At the transition-state theory on rev-vdW-DF2//r2SCAN+rVV10 level, the reaction Ru(chd)(CO)3 → Ru(chd)(CO)2* + CO* (Ru(chd)(CO)3 = tricarbonyl(1,3-cyclohexadiene)ruthenium) at a full inhibitor layer of trimethoxy(propyl)silane (bound by Si(nPr)(OMe)3 → SiC5H13O2* + CH3O*; 1.7 per nm²), less one molecule per cell, on bare (100) face of TiN (supercell area 1.78 nm², p_gas = 10 Pa) (remark: not checked against measurements; with estimated vibrations) shows an Arrhenius activation energy referenced to the adsorbed state at 250 °C of 0.71 eV, a base-10 logarithm of the unimolecular rate constant from the adsorbed state in s⁻¹ at 250 °C of 6.3, a log k_b (base 10, backward reaction, s⁻¹) at 250 °C of 8.5 and a log10(forward TOF / s⁻¹) at 250 °C, without the back reaction of -3.0.
At the transition-state theory on rev-vdW-DF2//r2SCAN+rVV10 level, H2O adsorbed on a full inhibitor layer of butanoic acid (bound by nPrCOOH → C4H7O2* + ½ H2; 6.3 per nm²) on bare Ru(0001) surface (supercell area 1.57 nm², p_gas = 10 Pa) (remark: r2SCAN+rVV10 missed its lab check on layers' densities and losses; includes a rearrangement of the surface) shows a log10 of the equilibrium fractional coverage of the molecular (non-dissociated) precursor state at 250 °C, ignoring its reactions of -5.9.
At the transition-state theory on optB88-vdW//r2SCAN+rVV10 level, the reaction Ru(tmm)(CO)3 → Ru(tmm)(CO)2* + CO (Ru(tmm)(CO)3 = tricarbonyl(trimethylenemethane)ruthenium) on amorphous HfO2 with 6.7 F per nm² (1.19 nm² cell, gas at 10 Pa) (remark: r2SCAN+rVV10 missed its lab check on sticking probabilities; one patch of a glass that a learned potential made; the slab has a lower form) shows a lg(r_net / s⁻¹) per site, competing pathways excluded, T = 150 °C of -8.6, a lg(r_net / s⁻¹) per site, competing pathways excluded, T = 250 °C of -7.2, a lg(r_net / s⁻¹) per site, competing pathways excluded, T = 350 °C of -6.2 and a lg(r_net / s⁻¹) per site, competing pathways excluded, T = 450 °C of -5.4.
At the rev-vdW-DF2//r2SCAN+rVV10 level, the reaction [C6H5N]H* + Y(MeCp)3 → [C6H5N]Y(MeCp)2* + MeCpH (Y(MeCp)3 = tris(methylcyclopentadienyl)yttrium) at a full inhibitor layer of aniline (bound by aniline → C6H6N* + ½ H2; 2.7 per nm²) on bare W(110) (1.48 nm² cell) (remark: not checked against measurements) shows an energy of the transition state with respect to the separated reactants of 1.01 eV, an activation energy from the adsorbed state of 1.90 eV, a ΔE_rxn (separated reactants → adsorbed products) of 0.22 eV and an overall reaction energy, separated reactants to separated products of 0.88 eV.
According to rev-vdW-DF2//r2SCAN+rVV10, the reaction Hf(NMe2)4 → C8H23HfN4* + H* (by C-H scission; Hf(NMe2)4 = tetrakis(dimethylamido)hafnium) at a full inhibitor layer of 1,3-diisopropylimidazol-2-ylidene (bound by IiPr → IiPr*; 1.3 per nm²), less one molecule per cell, on bare Cu(111) surface (1.48 nm² periodic slab model) (remark: not checked against measurements; an unconfirmed saddle) has an energy of the transition state with respect to the separated reactants of -0.32 eV and an activation energy from the adsorbed state of 0.72 eV.
At the transition-state theory on optB88-vdW//r2SCAN+rVV10 level, bis(ethylcyclopentadienyl)ruthenium adsorbed on a full inhibitor layer of (tert-butyl)(dimethylamino)dimethylsilane (bound by SiMe2(tBu)(NMe2) + H* → SiC6H15* + C2H7N; 2.1 per nm²) on amorphous SiO2 with 4.1 OH per nm² (1.45 nm² cell, gas at 10 Pa) (remark: not checked against measurements; one patch of a glass that a learned potential made; the slab has a lower form; with estimated vibrations) shows a log10 of the equilibrium fractional coverage of the molecular (non-dissociated) precursor state at 250 °C, ignoring its reactions of -4.3.